Computed values

Crystal & Space group & System & Functional & Surface energy γ [J m⁻²] \\
\hline
W4CoB4 & C2/m, No. 12 & (112)-oriented surface, spin polarisation off & r²SCAN & 2.87 \\
BaSrTi2O6 (BST50) & Fm-3m, No. 225 & (211)-oriented surface & r²SCAN & 1.08 \\